Calculated properties

When an O atom (bonded to 1 In, 1 Ga and 1 Zn; 3.86 Å from the defect) at interstitial H (charge -1; as H on metal; nearest metals Ga at 1.6 Å, Zn at 2.4 Å, Ga at 3.3 Å, Zn at 3.4 Å and Zn at 3.5 Å) in low-density amorphous InGaZnO₄ (4.75 g/cm³) is calculated with LAK on r2SCAN geometries (remark: such values missed their lab check; a learned potential made the glass; usually not the lowest form at this charge), the ¹⁷O NMR quadrupolar coupling parameter C_Q is -4.09 MHz.